TlTe (thallium monotelluride) in No. 140, r2SCAN structure | LAK + Boltzmann transport with a constant mean free path (remark: the same calculation in r2SCAN missed its lab check; without dispersion, so weakly bound layers or chains may lie too far apart; a component's sign depends on the scattering that is assumed; so anisotropic that a polycrystal's value can lie far from the mean) | ordinary weak-field Hall coefficient at 295 K (negative if electron-like) (field along a): 18.7 ×10⁻¹⁰ m³/C | ordinary weak-field Hall coefficient at 295 K (negative if electron-like) (field along c): 45.0 ×10⁻¹⁰ m³/C | ordinary weak-field Hall coefficient at 295 K (negative if electron-like) (averaged over directions): 27.5 ×10⁻¹⁰ m³/C
Hg1 Y1 in No. 221, r2SCAN structure | LAK + Boltzmann transport with a constant relaxation time (remark: the same calculation in r2SCAN missed its lab check on Hall coefficients for a constant mean free path; the mean Hall coefficient's sign depends on the scattering that is assumed) | ordinary weak-field Hall coefficient at 295 K (negative if electron-like): -0.800 ×10⁻¹⁰ m³/C
La6 Pd13 Zn4 in No. 229, r2SCAN structure | LAK + Boltzmann transport with a constant mean free path (remark: the same calculation in r2SCAN missed its lab check) | ordinary weak-field Hall coefficient at 295 K (negative if electron-like): 1.53 ×10⁻¹⁰ m³/C
V3B2 in P4/mbm, r2SCAN structure | HSE06 + Boltzmann transport with a constant relaxation time (remark: the same calculation in r2SCAN missed its lab check on Hall coefficients for a constant mean free path) | ordinary weak-field Hall coefficient at 295 K (negative if electron-like) (field along a): 1.87 ×10⁻¹⁰ m³/C | ordinary weak-field Hall coefficient at 295 K (negative if electron-like) (field along c): 4.58 ×10⁻¹⁰ m³/C | ordinary weak-field Hall coefficient at 295 K (negative if electron-like) (averaged over directions): 2.77 ×10⁻¹⁰ m³/C
Ca1 P2 Pd2 in No. 139, r2SCAN structure | r2SCAN + Boltzmann transport with a constant relaxation time (remark: this method missed its lab check on Hall coefficients for a constant mean free path; the mean Hall coefficient's sign depends on the scattering that is assumed) | ordinary weak-field Hall coefficient at 295 K (negative if electron-like) (field along a): -0.783 ×10⁻¹⁰ m³/C | ordinary weak-field Hall coefficient at 295 K (negative if electron-like) (field along c): 0.563 ×10⁻¹⁰ m³/C | ordinary weak-field Hall coefficient at 295 K (negative if electron-like) (averaged over directions): -0.334 ×10⁻¹⁰ m³/C
YIrGe in Pnma, r2SCAN structure, axes b < a < c | LAK + Boltzmann transport with a constant relaxation time (remark: the same calculation in r2SCAN missed its lab check on Hall coefficients for a constant mean free path; the mean Hall coefficient's sign depends on the scattering that is assumed) | ordinary weak-field Hall coefficient at 295 K (negative if electron-like) (field along a): 6.18 ×10⁻¹⁰ m³/C | ordinary weak-field Hall coefficient at 295 K (negative if electron-like) (field along b): 2.17 ×10⁻¹⁰ m³/C | ordinary weak-field Hall coefficient at 295 K (negative if electron-like) (field along c): -3.74 ×10⁻¹⁰ m³/C | ordinary weak-field Hall coefficient at 295 K (negative if electron-like) (averaged over directions): 1.54 ×10⁻¹⁰ m³/C
CaPd2As2 in I4/mmm, r2SCAN structure | HSE06 + Boltzmann transport with a constant mean free path (remark: the same calculation in r2SCAN missed its lab check) | ordinary weak-field Hall coefficient at 295 K (negative if electron-like) (field along a): -0.505 ×10⁻¹⁰ m³/C | ordinary weak-field Hall coefficient at 295 K (negative if electron-like) (field along c): -0.310 ×10⁻¹⁰ m³/C | ordinary weak-field Hall coefficient at 295 K (negative if electron-like) (averaged over directions): -0.440 ×10⁻¹⁰ m³/C
Ba2N in R-3m, r2SCAN structure | HSE06 + Boltzmann transport with a constant relaxation time (remark: the same calculation in r2SCAN missed its lab check on Hall coefficients for a constant mean free path; without dispersion, so weakly bound layers or chains may lie too far apart; so anisotropic that a polycrystal's value can lie far from the mean; numerically unsure, as it hardly conducts in one direction) | ordinary weak-field Hall coefficient at 295 K (negative if electron-like) (field along a): -19.9 ×10⁻¹⁰ m³/C | ordinary weak-field Hall coefficient at 295 K (negative if electron-like) (field along c): -6.87 ×10⁻¹⁰ m³/C | ordinary weak-field Hall coefficient at 295 K (negative if electron-like) (averaged over directions): -15.6 ×10⁻¹⁰ m³/C
B3 C2 Nb4 in No. 63, r2SCAN structure, axes c < a < b | LAK + Boltzmann transport with a constant mean free path (remark: the same calculation in r2SCAN missed its lab check; so anisotropic that a polycrystal's value can lie far from the mean) | ordinary weak-field Hall coefficient at 295 K (negative if electron-like) (field along a): -5.23 ×10⁻¹⁰ m³/C | ordinary weak-field Hall coefficient at 295 K (negative if electron-like) (field along b): -5.74 ×10⁻¹⁰ m³/C | ordinary weak-field Hall coefficient at 295 K (negative if electron-like) (field along c): -4.99 ×10⁻¹⁰ m³/C | ordinary weak-field Hall coefficient at 295 K (negative if electron-like) (averaged over directions): -5.32 ×10⁻¹⁰ m³/C
Au1 In2 Na1 in No. 63, r2SCAN structure, axes a < c < b | r2SCAN + Boltzmann transport with a constant relaxation time (remark: this method missed its lab check on Hall coefficients for a constant mean free path; the mean Hall coefficient's sign depends on the scattering that is assumed) | ordinary weak-field Hall coefficient at 295 K (negative if electron-like) (field along a): -2.73 ×10⁻¹⁰ m³/C | ordinary weak-field Hall coefficient at 295 K (negative if electron-like) (field along b): -0.359 ×10⁻¹⁰ m³/C | ordinary weak-field Hall coefficient at 295 K (negative if electron-like) (field along c): 2.26 ×10⁻¹⁰ m³/C | ordinary weak-field Hall coefficient at 295 K (negative if electron-like) (averaged over directions): -0.275 ×10⁻¹⁰ m³/C
Cd1 Pt1 in No. 123, r2SCAN structure | HSE06 + Boltzmann transport with a constant relaxation time (remark: the same calculation in r2SCAN missed its lab check on Hall coefficients for a constant mean free path; the mean Hall coefficient's sign depends on the scattering that is assumed) | ordinary weak-field Hall coefficient at 295 K (negative if electron-like) (field along a): -0.535 ×10⁻¹⁰ m³/C | ordinary weak-field Hall coefficient at 295 K (negative if electron-like) (field along c): 1.10 ×10⁻¹⁰ m³/C | ordinary weak-field Hall coefficient at 295 K (negative if electron-like) (averaged over directions): 0.009 ×10⁻¹⁰ m³/C
B2 Os1 Sc1 in No. 62, r2SCAN structure, axes b < a < c | r2SCAN + SOC + Boltzmann transport with a constant relaxation time (remark: the same calculation in r2SCAN missed its lab check on Hall coefficients for a constant mean free path) | ordinary weak-field Hall coefficient at 295 K (negative if electron-like) (field along a): -21.0 ×10⁻¹⁰ m³/C | ordinary weak-field Hall coefficient at 295 K (negative if electron-like) (field along b): 4.17 ×10⁻¹⁰ m³/C | ordinary weak-field Hall coefficient at 295 K (negative if electron-like) (field along c): -1.24 ×10⁻¹⁰ m³/C | ordinary weak-field Hall coefficient at 295 K (negative if electron-like) (averaged over directions): -6.02 ×10⁻¹⁰ m³/C
Al2 Ba1 Si2 in No. 62, r2SCAN structure, axes b < a < c | PBEsol + Boltzmann transport with a constant relaxation time (remark: the same calculation in r2SCAN missed its lab check on Hall coefficients for a constant mean free path; the mean Hall coefficient's sign depends on the scattering that is assumed; so anisotropic that a polycrystal's value can lie far from the mean) | ordinary weak-field Hall coefficient at 295 K (negative if electron-like) (field along a): -17.1 ×10⁻¹⁰ m³/C | ordinary weak-field Hall coefficient at 295 K (negative if electron-like) (field along b): 15.9 ×10⁻¹⁰ m³/C | ordinary weak-field Hall coefficient at 295 K (negative if electron-like) (field along c): -3.33 ×10⁻¹⁰ m³/C | ordinary weak-field Hall coefficient at 295 K (negative if electron-like) (averaged over directions): -1.53 ×10⁻¹⁰ m³/C
MoAl5 in P6322, r2SCAN structure | r2SCAN + SOC + Boltzmann transport with a constant relaxation time (remark: the same calculation in r2SCAN missed its lab check on Hall coefficients for a constant mean free path; a component's sign depends on the scattering that is assumed) | ordinary weak-field Hall coefficient at 295 K (negative if electron-like) (field along a): -4.92 ×10⁻¹⁰ m³/C | ordinary weak-field Hall coefficient at 295 K (negative if electron-like) (field along c): -1.90 ×10⁻¹⁰ m³/C | ordinary weak-field Hall coefficient at 295 K (negative if electron-like) (averaged over directions): -3.91 ×10⁻¹⁰ m³/C
CsCl-type LaZn in Pm-3m, r2SCAN structure | r2SCAN + Boltzmann transport with a constant mean free path (remark: this method missed its lab check; the lattice has imaginary phonons at 295 K in one or more functionals; the bands' parts of the mean Hall coefficient nearly cancel, so unequal scattering could change even its sign) | ordinary weak-field Hall coefficient at 295 K (negative if electron-like): -1.01 ×10⁻¹⁰ m³/C
filled β-Mn-type Mo3Ni2N, r2SCAN structure | HSE06 + Boltzmann transport with a constant relaxation time (remark: the same calculation in r2SCAN missed its lab check on Hall coefficients for a constant mean free path; may not be converged) | ordinary weak-field Hall coefficient at 295 K (negative if electron-like): 1.02 ×10⁻¹⁰ m³/C
Mo2C in Pbcn, r2SCAN structure, axes a < c < b | PBEsol + Boltzmann transport with a constant mean free path (remark: the same calculation in r2SCAN missed its lab check) | ordinary weak-field Hall coefficient at 295 K (negative if electron-like) (field along a): -2.95 ×10⁻¹⁰ m³/C | ordinary weak-field Hall coefficient at 295 K (negative if electron-like) (field along b): 1.15 ×10⁻¹⁰ m³/C | ordinary weak-field Hall coefficient at 295 K (negative if electron-like) (field along c): -1.34 ×10⁻¹⁰ m³/C | ordinary weak-field Hall coefficient at 295 K (negative if electron-like) (averaged over directions): -1.05 ×10⁻¹⁰ m³/C
mitrofanovite Pt3Te4 in R-3m, r2SCAN structure | r2SCAN + Boltzmann transport with a constant relaxation time (remark: this method missed its lab check on Hall coefficients for a constant mean free path; without dispersion, so weakly bound layers or chains may lie too far apart; so anisotropic that a polycrystal's value can lie far from the mean) | ordinary weak-field Hall coefficient at 295 K (negative if electron-like) (field along a): 4.00 ×10⁻¹⁰ m³/C | ordinary weak-field Hall coefficient at 295 K (negative if electron-like) (field along c): 5.11 ×10⁻¹⁰ m³/C | ordinary weak-field Hall coefficient at 295 K (negative if electron-like) (averaged over directions): 4.37 ×10⁻¹⁰ m³/C
CsCl-type YIn, r2SCAN structure | LAK + Boltzmann transport with a constant relaxation time (remark: the same calculation in r2SCAN missed its lab check on Hall coefficients for a constant mean free path) | ordinary weak-field Hall coefficient at 295 K (negative if electron-like): -12.2 ×10⁻¹⁰ m³/C
In1 Pd1 Y1 in No. 189, r2SCAN structure | PBEsol + Boltzmann transport with a constant relaxation time (remark: the same calculation in r2SCAN missed its lab check on Hall coefficients for a constant mean free path; may not be converged; so anisotropic that a polycrystal's value can lie far from the mean) | ordinary weak-field Hall coefficient at 295 K (negative if electron-like) (field along a): 2.17 ×10⁻¹⁰ m³/C | ordinary weak-field Hall coefficient at 295 K (negative if electron-like) (field along c): 14.9 ×10⁻¹⁰ m³/C | ordinary weak-field Hall coefficient at 295 K (negative if electron-like) (averaged over directions): 6.41 ×10⁻¹⁰ m³/C
As2 Hf1 Ni4 in No. 136, r2SCAN structure | HSE06 + Boltzmann transport with a constant relaxation time (remark: the same calculation in r2SCAN missed its lab check on Hall coefficients for a constant mean free path) | ordinary weak-field Hall coefficient at 295 K (negative if electron-like) (field along a): 0.200 ×10⁻¹⁰ m³/C | ordinary weak-field Hall coefficient at 295 K (negative if electron-like) (field along c): 4.01 ×10⁻¹⁰ m³/C | ordinary weak-field Hall coefficient at 295 K (negative if electron-like) (averaged over directions): 1.47 ×10⁻¹⁰ m³/C
Cu4 Rb1 S3 in No. 123, r2SCAN structure | PBEsol + Boltzmann transport with a constant mean free path (remark: the same calculation in r2SCAN missed its lab check; so anisotropic that a polycrystal's value can lie far from the mean) | ordinary weak-field Hall coefficient at 295 K (negative if electron-like) (field along a): 11.8 ×10⁻¹⁰ m³/C | ordinary weak-field Hall coefficient at 295 K (negative if electron-like) (field along c): 6.99 ×10⁻¹⁰ m³/C | ordinary weak-field Hall coefficient at 295 K (negative if electron-like) (averaged over directions): 10.2 ×10⁻¹⁰ m³/C
Be12 W1 in No. 139, r2SCAN structure | HSE06 + Boltzmann transport with a constant relaxation time (remark: the same calculation in r2SCAN missed its lab check on Hall coefficients for a constant mean free path; a component's sign depends on the scattering that is assumed) | ordinary weak-field Hall coefficient at 295 K (negative if electron-like) (field along a): 3.25 ×10⁻¹⁰ m³/C | ordinary weak-field Hall coefficient at 295 K (negative if electron-like) (field along c): 9.27 ×10⁻¹⁰ m³/C | ordinary weak-field Hall coefficient at 295 K (negative if electron-like) (averaged over directions): 5.25 ×10⁻¹⁰ m³/C
La1 Rh1 in No. 63, r2SCAN structure, axes a < c < b | HSE06 + Boltzmann transport with a constant relaxation time (remark: the same calculation in r2SCAN missed its lab check on Hall coefficients for a constant mean free path) | ordinary weak-field Hall coefficient at 295 K (negative if electron-like) (field along a): -4.34 ×10⁻¹⁰ m³/C | ordinary weak-field Hall coefficient at 295 K (negative if electron-like) (field along b): 6.96 ×10⁻¹⁰ m³/C | ordinary weak-field Hall coefficient at 295 K (negative if electron-like) (field along c): -27.9 ×10⁻¹⁰ m³/C | ordinary weak-field Hall coefficient at 295 K (negative if electron-like) (averaged over directions): -8.43 ×10⁻¹⁰ m³/C
Cl2 Ge3 La3 in No. 12, r2SCAN structure, axes b < c < a | PBEsol + Boltzmann transport with a constant mean free path (remark: the same calculation in r2SCAN missed its lab check; without dispersion, so weakly bound layers or chains may lie too far apart; the mean Hall coefficient's sign depends on the scattering that is assumed; so anisotropic that a polycrystal's value can lie far from the mean) | ordinary weak-field Hall coefficient at 295 K (negative if electron-like) (averaged over directions): 7.40 ×10⁻¹⁰ m³/C
In1 Lu2 Pd2 in No. 127, r2SCAN structure | r2SCAN + Boltzmann transport with a constant relaxation time (remark: this method missed its lab check on Hall coefficients for a constant mean free path) | ordinary weak-field Hall coefficient at 295 K (negative if electron-like) (field along a): -1.61 ×10⁻¹⁰ m³/C | ordinary weak-field Hall coefficient at 295 K (negative if electron-like) (field along c): -7.46 ×10⁻¹⁰ m³/C | ordinary weak-field Hall coefficient at 295 K (negative if electron-like) (averaged over directions): -3.56 ×10⁻¹⁰ m³/C
Hf3 Ni2 Si3 in No. 63, r2SCAN structure, axes a < b < c | HSE06 + Boltzmann transport with a constant relaxation time (remark: the same calculation in r2SCAN missed its lab check on Hall coefficients for a constant mean free path) | ordinary weak-field Hall coefficient at 295 K (negative if electron-like) (field along a): -1.86 ×10⁻¹⁰ m³/C | ordinary weak-field Hall coefficient at 295 K (negative if electron-like) (field along b): 1.11 ×10⁻¹⁰ m³/C | ordinary weak-field Hall coefficient at 295 K (negative if electron-like) (field along c): 8.24 ×10⁻¹⁰ m³/C | ordinary weak-field Hall coefficient at 295 K (negative if electron-like) (averaged over directions): 2.50 ×10⁻¹⁰ m³/C
P1 Pt5 Zn1 in No. 123, r2SCAN structure | r2SCAN + Boltzmann transport with a constant mean free path (remark: this method missed its lab check) | ordinary weak-field Hall coefficient at 295 K (negative if electron-like) (field along a): 5.34 ×10⁻¹⁰ m³/C | ordinary weak-field Hall coefficient at 295 K (negative if electron-like) (field along c): 1.85 ×10⁻¹⁰ m³/C | ordinary weak-field Hall coefficient at 295 K (negative if electron-like) (averaged over directions): 4.18 ×10⁻¹⁰ m³/C
fcc thallium metal, r2SCAN structure | HSE06 + Boltzmann transport with a constant relaxation time (remark: the same calculation in r2SCAN missed its lab check on Hall coefficients for a constant mean free path; the lattice has imaginary phonons at 295 K in one or more functionals) | ordinary weak-field Hall coefficient at 295 K (negative if electron-like): 0.127 ×10⁻¹⁰ m³/C
Li2AuBi in F-43m, r2SCAN structure | LAK + Boltzmann transport with a constant mean free path (remark: the same calculation in r2SCAN missed its lab check; the lattice has imaginary phonons at 295 K in one or more functionals) | ordinary weak-field Hall coefficient at 295 K (negative if electron-like): -8.54 ×10⁻¹⁰ m³/C
β-lithium aluminide in No. 227 | r2SCAN + Boltzmann transport with electron-phonon scattering (remark: this method missed its lab check on Hall coefficients for a constant mean free path) | ordinary weak-field Hall coefficient at 295 K (negative if electron-like): 32.1 ×10⁻¹⁰ m³/C | phonon-limited Hall mobility at 295 K: 83 cm²/(V s)
hcp Hf in P63/mmc, r2SCAN structure | PBEsol + Boltzmann transport with a constant relaxation time (remark: the same calculation in r2SCAN missed its lab check on Hall coefficients for a constant mean free path) | ordinary weak-field Hall coefficient at 295 K (negative if electron-like) (field along a): -2.35 ×10⁻¹⁰ m³/C | ordinary weak-field Hall coefficient at 295 K (negative if electron-like) (field along c): 1.03 ×10⁻¹⁰ m³/C | ordinary weak-field Hall coefficient at 295 K (negative if electron-like) (averaged over directions): -1.22 ×10⁻¹⁰ m³/C